DFT-LDA predicts that Ga₆InAlP₂As₆ (Cm) (sheared by +1.5% between the [100] and [010] axes) has a mean NN distance of 2.400 Å, a shortest center-to-vertex distance in the Al coordination polyhedron of 2.389 Å and a largest Al–ligand distance in the first coordination shell of 2.451 Å.

vdW-DF gives LiNbCl6 (R-3) (-0.8% uniaxial strain along [0001]) a ΔE vs. the undeformed cell of 0.159 meV per atom and a tension-positive uniaxial stress of -0.265 GPa.

r2SCAN meta-GGA gives gray tin (elemental tin) a bulk modulus B of 43 GPa. As measured, it has a bulk modulus of 42.5 GPa (semiconducting form).

MACE-MPA-0 (machine-learned potential) gives IrTiO₄ (Cmmm) a bulk modulus B of 207 GPa.

DFT (PBEsol) predicts that platinum monoboride (P6₃/mmc) (at the lattice parameters of LiB) has a density of states N(E) averaged over approximately EF ± 0.2 eV of 0.368 states/eV per atom and an average vF of 6.200 10⁵ m/s.

GW (G0W0@PBE) gives Si3C5 (P-43m) (-2.25% biaxial strain in the (001) plane, other dimensions held) a computed Eg^dir of 2.025 eV.

r2SCAN meta-GGA gives W₃GeSi₅ (Fmm2) (-3% [001] uniaxial strain, lateral dimensions fixed) a mean NN distance of 2.529 Å, a shortest center-to-vertex distance in the Si coordination polyhedron of 2.514 Å and a largest Si–ligand distance in the first coordination shell of 2.647 Å.

DFT (PBE) gives ZrHfSnSrO₆ (R3m) a V/N of 14.7 A^3/atom.

DFT (PBEsol) predicts that a sheet of PbBr2 (+1.2% biaxial strain in its plane) has a mean NN distance of 3.032 Å, a thickness d from the bottommost to the topmost atom of 3.273 Å, a shortest center-to-vertex distance in the Br coordination polyhedron of 3.032 Å and a largest Br–ligand distance in the first coordination shell of 3.032 Å.

DFT (PBE) gives Na2Zn (I4/mcm) a bulk modulus B of 14 GPa.

EAM (force field) predicts that MoW₅ (Cmmm) has a V/N of 15.8 A^3/atom.

PET-OMat-S (machine-learned potential) gives Co₂Ru₄WMo (P-6m2) (under biaxial strain of -2% in the (0001) plane) a ΔE vs. the undeformed cell of 15.47 meV per atom and an avg. in-plane stress (+ = tension) of -9.693 GPa.

MACE-MPA-0 (machine-learned potential) predicts that Hf₂BiKO₆ (P4/mmm) has a V/N of 14.1 A^3/atom.

DFT (PBEsol) predicts that a freestanding sheet of vanadium(IV) sulfide (at the lattice parameters of TaS₂) has a magnetization M of 0.29 μ_B/atom.

DFT (PBEsol) gives SiO2 (Fddd) (+3.6% uniaxial strain along [001]) a harmonic mean of the directional hole effective masses of 1.978 m0, a ΔE vs. the undeformed cell of 5.164 meV per atom and a tension-positive uniaxial stress of 3.570 GPa.

DFT (PBE) predicts that AlLu₄LiTe₈ (F-43m) has a computed energy gap of 0.00 eV.